{"formula": "anatase TiO₂", "case": "F–Y defect pair (F(O)–Y(Ti)), charge 0, atom: O with 2 Ti at 1.91 to 1.92 Å and 1 Y at 2.23 Å, 2.2 Å from the defect", "xc": "HSE06 ΔSCF on r²SCAN geometries", "remark": "such values missed their lab check", "O 1s core-level shift relative to the perfect crystal [eV]": -0.30}
{"formula": "clean Ru(0001)", "case": "O atom (in O3Ru; bonded to Ru) of the adsorbed product of the step RuO4 → RuO3* + O*, areal coverage of 0.99 per square nanometer", "xc": "r²SCAN ΔSCF on r²SCAN+rVV10 geometries", "remark": "not checked against measurements; the product may have lower forms", "O 1s XPS chemical shift referenced to O bonded to Ru in the free RuO₄ molecule after addition of the adsorbate-free surface's work function [eV]": -4.84, "initial-state O 1s chemical shift referenced to Ru-bonded O in the free RuO₄ molecule, after adding the surface's pre-adsorption work function [eV]": -1.32, "O 1s final-state shift (screening part only) vs. Ru-bonded O in RuO₄(g), after adding the adsorbate-free surface work function [eV]": -3.52}
{"formula": "clean Ir(111)", "case": "O atom (bonded to H, and to 2 Ir of the surface) of intact adsorbed OH, areal coverage of 0.98 per square nanometer", "xc": "PBEsol ΔSCF on r²SCAN+rVV10 geometries", "remark": "not checked against measurements", "O 1s chemical shift from oxygen bonded to 2 H in the free H₂O molecule, vacuum-referenced by adding the adsorbate-free surface's work function [eV]": -3.40}
{"formula": "a-In–Ga–Zn–O with cation ratio In:Ga:Zn = 5:1:6", "case": "O atom (neighbours Ga at 1.86 Å (which has 4 O), Zn at 2.03 Å (3 O), In at 2.15 Å (6 O), Zn at 2.45 Å (5 O); 3.5 Å from the defect) at an O vacancy holding one H (charge -1; as H on metal; the missing O was bonded to 2 In and 2 Zn; nearest metals Zn at 1.8 Å, In at 2.0 Å, Zn at 2.3 Å, In at 2.7 Å and In at 3.7 Å)", "xc": "r²SCAN ΔSCF", "remark": "not checked against measurements; a learned potential made the glass; it may ionize in a larger cell; metals trap two of the electrons, and in HSE06 such forms are almost never as stable as charge +1; without the cell's charged background, about 0.2 eV higher per unit of positive charge", "oxygen 1s core-level binding energy minus its mean value in the film without defects [eV]": -0.44}
{"formula": "Si(111), with one H on each top Si atom", "case": "O atom (in C5H9O2; bonded to C, and to Si of the surface; accepting an H bond from O) of reacted acetylacetone (enol) (turned into C5H9O2 (with H from the slab, on Si)), coverage 0.87 per nm²", "xc": "r²SCAN ΔSCF on r²SCAN+rVV10 geometries", "remark": "not checked against measurements; other products may be lower", "O 1s core-electron binding energy (CEBE) shift referenced to O attached to C in an isolated Hacac molecule [eV]": -0.85, "initial-state part of the O 1s shift (relative to O bonded to C in gaseous Hacac) [eV]": 0.92, "final-state (screening) part of the O 1s shift (relative to O bonded to C in gaseous Hacac) [eV]": -1.77}
{"formula": "amorphous indium-zinc oxide (1:1 In:Zn)", "case": "O atom (of a hydroxyl; neighbours Zn at 2.06 Å (which has 4 O), In at 2.28 Å (6 O), In at 2.29 Å (6 O); H at 0.972 Å; 0.97 Å from the defect) at interstitial H (charge +1; as a hydroxyl; nearest metals Zn at 2.5 Å, In at 2.6 Å, In at 2.6 Å, Zn at 2.6 Å and Zn at 2.9 Å)", "xc": "HSE06 ΔSCF on r²SCAN geometries", "remark": "a learned potential made the glass; includes a lasting rearrangement of the glass; without the cell's charged background, about 0.2 eV higher per unit of positive charge", "oxygen 1s core-level binding energy minus its mean value in the film without defects [eV]": 1.72}
{"formula": "a-In–Ga–Zn–O with cation ratio In:Ga:Zn = 4:1:1", "case": "O atom (of a hydroxyl; neighbours In at 2.13 Å (which has 5 O), In at 2.37 Å (5 O), In at 2.45 Å (6 O); H at 0.980 Å; 0.98 Å from the defect) at interstitial H (charge -1; as a hydroxyl; nearest metals In at 2.4 Å, Zn at 2.5 Å, In at 2.5 Å, In at 2.8 Å and In at 2.9 Å)", "xc": "LAK ΔSCF on r²SCAN geometries", "remark": "a learned potential made the glass; metals trap two of the electrons, and in HSE06 such forms are almost never as stable as charge +1; includes a lasting rearrangement of the glass; without the cell's charged background, about 0.2 eV higher per unit of positive charge", "oxygen 1s core-level binding energy minus its mean value in the film without defects [eV]": 1.44}
{"formula": "wurtzite ZnO", "case": "S–H defect pair (S(O)–Hᵢ), charge +1, atom: O with 1 H at 0.98 Å and 3 Zn at 2.03 to 2.07 Å, 1.0 Å from the defect", "xc": "HSE06 ΔSCF on r²SCAN geometries", "remark": "such values missed their lab check", "O 1s core-level shift relative to the perfect crystal [eV]": 2.18}
{"formula": "nitrided SiO₂ on the (0001) and (000-1) faces of 4H-SiC", "case": "O atom (bonded to 2 Si at 1.63 to 1.64 Å with an angle of 155°; 2.6 Å from the defect's centre; 5.4 Å into the amorphous SiO2 from the interface at the Si face (0001) of 4H-SiC) at an O vacancy (charge 0; 4.6 Å into the amorphous SiO2 from the interface at the Si face (0001) of 4H-SiC) in a stack", "xc": "PBEsol ΔSCF on HSE06 geometries", "remark": "atoms' shifts narrowly missed their lab check; one small model of the interface", "O 1s chemical shift from the average binding energy in the bulk-like region of the amorphous SiO₂ in the absence of the defect [eV]": -0.28, "O 1s ΔBE (initial-state part, ref. mean BE inside a-SiO₂ without the defect) [eV]": -0.01, "core-hole relaxation contribution to the O 1s chemical shift vs. the defect-free a-SiO₂ interior average [eV]": -0.27}
{"formula": "amorphous HfO2 on amorphous SiO2", "case": "O atom (bonded to 1 H at 0.96 Å, 1 Si at 1.71 Å and 1 Hf at 2.24 Å; bonded to the added H; 1.8 Å into the amorphous SiO2 from the interface) at interstitial H (charge +1; 2.3 Å into the amorphous SiO2 from the interface) in a stack", "xc": "HSE06 ΔSCF", "remark": "atoms' shifts narrowly missed their lab check; one small model of the interface; includes a wider rearrangement of the stack; atoms move off their sites; includes this model's interface dipole", "O 1s chemical shift from the average binding energy in the bulk-like region of the amorphous HfO₂ in the absence of the defect [eV]": 3.59}
{"formula": "amorphous InGaZnO4", "case": "O atom (neighbours Ga at 1.82 Å (which has 4 O), Zn at 1.93 Å (4 O), In at 2.11 Å (5 O)), defect-free, quenched sample 4", "xc": "HSE06 ΔSCF on r²SCAN geometries", "remark": "not checked against measurements; a learned potential made the glass", "oxygen 1s core-level binding energy minus its mean value in the film without defects [eV]": -0.09}
{"formula": "a-In–Ga–Zn–O with cation ratio In:Ga:Zn = 3:1:1", "case": "O atom (neighbours Ga at 1.87 Å (which has 4 O), Zn at 1.92 Å (4 O), In at 2.10 Å (5 O), Zn at 2.31 Å (4 O)), pristine structure from quench run 3", "xc": "LAK ΔSCF on r²SCAN geometries", "remark": "not checked against measurements; a learned potential made the glass", "oxygen 1s core-level binding energy minus its mean value in the film without defects [eV]": 0.65}